DFT results

Calculations on MoN (space group F-43m) with PET-OMAD-S (machine-learned potential) (remark: doubtful: it includes the strain energy of another functional's geometry) yield a formation energy from the elements of -0.22 eV per atom. Experimentally, MoN (phase not stated) has a formation enthalpy of -17 kcal/mol, or -0.369 eV/atom. With DFT-LDA, we obtain for GaSb3SeTe5 (space group Pm) a formation energy from the elements of -0.15 eV per atom. Calculations on AlB2-type B2W with revPBE yield a formation energy from the elements of -0.07 eV per atom. With DFT (PBEsol), we obtain for MoSi6VZr (space group P2) a formation energy from the elements of -0.56 eV per atom. Calculations on BiNaTe2 (space group R3m) with PET-OMat-S (machine-learned potential) (remark: doubtful: it relaxed to a cell whose proportions differ from the given one's by over 8%) yield a formation energy from the elements of -0.38 eV per atom. Calculations on As2BSb (space group P3m1) with DFT-LDA (remark: doubtful: it includes the strain energy of another functional's geometry) yield a formation energy from the elements of 0.40 eV per atom. Calculations on GaIn4Sb5 (space group Imm2) with r2SCAN meta-GGA yield a formation energy from the elements of -0.23 eV per atom. Calculations on CuCl2 (space group Fm-3m) with DFT-LDA yield a formation energy from the elements of -0.35 eV per atom. Experiment gives CuCl2 (C2/m) a formation enthalpy of -220.1 kJ/mol (298 K). With PBE+D3(BJ), we obtain for Mo4Se5Te3 (space group Pm) a formation energy from the elements of -0.51 eV per atom. With PET-OMat-S+D3(BJ) (machine-learned potential), we obtain for 1T-S2Sn a formation energy from the elements of -0.55 eV per atom. Experiment gives it a formation enthalpy of -0.5307 eV/atom (hexagonal, 298.15 K). Calculations on Hg5S2Se2Te (space group I-4m2) with PET-OMAD-S+D3(BJ) (machine-learned potential) yield a formation energy from the elements of -0.14 eV per atom. Calculations on Hg2Si2Sr (space group I4/mmm) with DFT (PBE) yield a formation energy from the elements of -0.16 eV per atom.